AgCu2Se2 [P-3m1, No. 164] by r2SCAN+rVV10 → Re(ε) at 633 nm 4.8, Im(ε) at 633 nm 0.30
Na3PaS4 [P2/c, No. 13] by r2SCAN with spin–orbit coupling → spin splitting of the valence band 0.00 meV, valence-band spin-splitting coefficient α 0.00 eV Å, energy separation of the spin-split conduction bands 0.00 meV, k-linear conduction-band spin-splitting coefficient 0.00 eV Å